First-principles data

A free-standing 2D crystal of monoclinic Ta2W3S10 (Cm) (2 layers thick) was studied in r2SCAN+D3(BJ), where its calculated band gap equals 0.00 eV. tetragonal SrMgZnGa2 (I-4m2) was studied in DFT-LDA, where its calculated band gap equals 0.00 eV.